Calculated properties

Sr₂Fe₂OSe₂F₂ (I4/mmm), pressurized to 4 GPa / PBEsol / lowest optical phonon at the zone centre (negative if imaginary): 83.04 cm⁻¹
Pb₅SSe₂Te₂ (I4mm) / MACE-MPA-0 (machine-learned potential) / lowest optical phonon at the zone centre (negative if imaginary): -65.63 cm⁻¹
CsKTl₂Pb₂ (P4mm) / r2SCAN / lowest optical phonon at the zone centre (negative if imaginary): 32.23 cm⁻¹
TaNbInC (P-6m2) / PET-MAD-S 1.6 (machine-learned potential) / lowest optical phonon at the zone centre (negative if imaginary): 49.52 cm⁻¹
Ge7Si (Cm), +6.75% shear strain between [100] and [010] / Tersoff (force field) / lowest optical phonon at the zone centre (negative if imaginary): 105.8 cm⁻¹
wurtzite magnesium selenide (P6₃mc), -1.5% biaxial strain parallel to (10-10) / PBEsol+D3(BJ)+SOC / lowest optical phonon at the zone centre (negative if imaginary): 49.24 cm⁻¹
K2AuBr2Cl2 (Cmmm), -1.5% biaxial strain in the (001) plane, other dimensions held / HSE06 / lowest optical phonon at the zone centre (negative if imaginary): 45.52 cm⁻¹
Ga2PbBr6 (R3), -1.5% biaxial strain in the (0001) plane / SevenNet-0+D3(BJ) (machine-learned potential) / lowest optical phonon at the zone centre (negative if imaginary): 22.54 cm⁻¹